Crystal; Symmetry; Case; Theory; Remark; Surface energy [J/m2]
Sc2Te3(100) surface; Fddd; 8.1-Å-thick slab; DFT-LDA; doubtful: it includes the strain energy of another functional's geometry; 0.78
Mg2AgInSe4(010) surface; Cm; 8.5-Å-thick slab; r2SCAN meta-GGA; -; 0.40
CaZnAl; Imm2; (100) surface, 9.0 Å film; r2SCAN meta-GGA; -; 1.11
Gd2Au2Sn(100) surface; P4/mbm; 3.9-Å-thick slab; HSE03; doubtful: it includes the strain energy of another functional's geometry; 1.06